Computed values

We ran DFT-r2SCAN on Y3Co4 in Immm and found that its incompressibility is 85 GPa. When BiMgO3 in R3 is calculated with r²SCAN with spin–orbit coupling, the spin-splitting energy ΔE (VB) is 3 meV, the conduction-band spin splitting Δ$_{c}$ is 0.00 meV and the conduction band spin splitting parameter α$_{c}$ is 0.06 eV Å. We ran DFT-r2SCAN on the 119Sn Mössbauer spectrum of Sr2MgZn3Sn4 in P-4m2 and found that its mean IS (vs. CaSnO$_{3}$ or SnO$_{2}$) is 2.02 mm/s. We ran DFT-r2SCAN on La$_{4}$RhRu$_{2}$ in No. 43 and found that its nearest-neighbour bond length d(La–Ru) is 2.49 Å and its nearest-neighbour bond length d(La–Rh) is 2.90 Å.